Calculated properties

| compound | space group | case | theory | computed direct gap E<sub>g</sub>,dir [eV] | measured |
|---|---|---|---|---|---|
| wurtzite MgSe | P6<sub>3</sub>mc, #186 | +1.5% uniaxial strain along [11-20], other dimensions held | r²SCAN | 3.260 | unstrained MgSe (zinc blende, F-43m): band gap = 4.05 eV (300 K) |